DFT results

PBEsol gives an Y dopant on a Ru site (YRu) in RuO₂ in Pa3̄ (1 out of 8) a density of states within about 0.4 eV of the Fermi level of 0.590 states/eV per atom.
HSEsol gives the (0 1 0) face of Sr₃Cd₂P₄ in C2/m (8.6 Å thick) an electron affinity of 2.63 eV.